tetragonal ordered CuGa0.5Al1.5 (P-4m2) by BEEF-vdW => density of states within about 0.4 eV of the Fermi level 0.304 states/eV per atom
trigonal Hf10Ga6C (10-11) surface (P-31m), 8.7 Å film by GGA-PBEsol => density of states within about 0.2 eV of the Fermi level 0.929 states/eV per atom
rhombohedral KPF6 (11-20) surface (R-3), 14.6 Å film by PBEsol+D3 => theoretical smallest direct gap 7.465 eV
orthorhombic Ti2CrCN2 (001) surface (Immm), 13.3 Å film by optB88-vdW => work function 3.3 eV
monoclinic Cs3RbAu2P2 (Pm) by PET-MAD-S 1.6 (machine-learned potential) => volume 34 Å³/atom
tetragonal Ag3Cu7 (101) surface (P4/mmm), 8.4 Å film by vdW-DF2 => theoretical band gap 0.0 eV
monoclinic ScNbO4 (010) surface (C2/c), 15.7 Å film by HSE (remark: doubtful: the cells may differ in a second way, such as a distortion that only some of them made, so their differences needn't come from the stated change) => electron affinity 2.8 eV
AuCu3-type USn3 (111) surface, 10.5 Å film by GGA-PBEsol (remark: not the ground state; doubtful) => mean distance to the nearest neighbour 3.108 Å, distance between the film's outermost nuclei 8.209 Å, shortest distance between two atoms 3.059 Å
cubic Cs2RbFeF6 (Fm-3m) by HISS => theoretical widest gap near the Fermi level 6.445 eV, theoretical gap between filled and empty levels 6.445 eV, largest spin moment on one atom 4.321 μB
orthorhombic YPd2Si (100) surface (Pnma), 3.6 Å film by r²SCAN => work function 3.9 eV
orthorhombic Mn2MoWPt2Ni2 (Fmmm) by GGA-PBEsol (remark: doubtful) => volume 13 Å³/atom
trigonal VTe2 (P-3m1), substitutional Zr impurity at the vanadium site (Zr_V), 1 in 9 by BEEF-vdW (remark: doubtful: it includes the strain energy of another functional's geometry) => substitution energy -1.6 eV
BaSrHfZrO6 (P21), Sc substituting for Ba, 1 in 4 by HSE (remark: doubtful: it includes the strain energy of another functional's geometry) => substitution energy 1.9 eV
rhombohedral MgY4Zn2Al (R-3m), substitutional Sc impurity at the Y site (Sc_Y) (14-fold site), 1 in 16 by HSE => density of states within about 0.4 eV of the Fermi level 0.638 states/eV per atom
Rb2N3I (P4/mbm), (100) surface, 15.5 Å film by r²SCAN => surface energy 0.2 J/m2
MoRuIrO6 (P3m1) by SevenNet-l3i5 (machine-learned potential) (remark: without LO-TO splitting) => highest zone-center phonon frequency 666 cm-1
Si4C3Ge (Amm2), neutral Ge vacancy, 32-atom cell by r2SCAN+D3(BJ) => density of states within about 0.4 eV of the Fermi level 0.103 states/eV per atom
monoclinic Cs2PuO2Cl4 (001) surface (C2/m), 5.9 Å film by r²SCAN => largest spin moment on one atom 2.253 μB
rhombohedral Cs4RbCuSb2 (R-3m) by r²SCAN => mean electron effective mass 0.23 m_e
triclinic CsCN4O2 (P-1) by HSE => theoretical band gap 2.7 eV
Pd9Ag2Sn (P4/mmm), Cd substituting for Sn, 1 in 4 by PET-OMAD-S (machine-learned potential) => substitution energy 1.2 eV
monoclinic MoVS3Se (Cm), two-dimensional crystal, 1 layer by rVV10 => formation energy -0.8 eV/atom
monoclinic Al2InGaTe2Se2 (Pm) by HSE06+D3 => density 4.619 g/cm³, mean distance to the nearest neighbour 2.555 Å, lattice constant a 6.857 Å, lattice constant b 3.963 Å, lattice constant c 17.39 Å, β of the conventional cell 97.49 °
Sn3Si5C6Ge2 (P1), N substituting for C (site 4 of 6), 1 in 12 by LDA => density of states within about 0.4 eV of the Fermi level 0.165 states/eV per atom